Calculated properties

At the r²SCAN with HSE06 band edges level, barium-site lanthanum (La(Ba)) in apatite-type V3Ba5O12F (site 4f at 1/3 2/3 0.0) (remark: further charges may be stable) shows an E_CBM - E(+/0) of 0.80 eV.
According to r2SCAN meta-GGA, Ba2GeIr3O12 (No. 166) has a N(E_F) including spin-orbit coupling of 0.08 per eV per atom.
According to r²SCAN with HSE06 band edges, zirconium-site niobium (NbZr) in rubidium zirconium phosphate (RbZr2(PO4)3) (No. 167) (in the growth that favours it most) has a defect formation energy with E_F halfway between the VBM and CBM of -0.49 eV.
According to r²SCAN+U shifted to the HSE06 gap, Sc2V2O7 (C2/m) has a real part of the complex refractive index at 589 nm of 1.41.
According to r²SCAN+SOC, PtNi2 (No. 71) has a local orbital moment on Ni for spin quantisation along the c axis of 0.036 μB, a local orbital moment on Pt for spin quantisation along the c axis of 0.109 μB and a m_orb(Ni) for M ∥ a of -0.002 μB.
At the r²SCAN+SOC level, RuMnLi3O6 (No. 5) shows a Mn orbital magnetic moment (spin quantization axis along [104]) of -0.013 μB, a Ru orbital magnetic moment (spin quantization axis along [104]) of -0.015 μB, a Mn orbital moment for magnetization along the b axis of -0.013 μB and a Ru orbital moment for magnetization along the b axis of -0.011 μB.
At the r2SCAN meta-GGA level, Cu3GeO10P2 (No. 11) (at 300 K) shows a median τ_ph (heat carriers) of 6.6 ps.
According to HSE06+SOC, Nb2SrO4 (No. 57) has a thermoelectric power of the undoped crystal at 900 K with density-of-states scattering of 872 μV K⁻¹.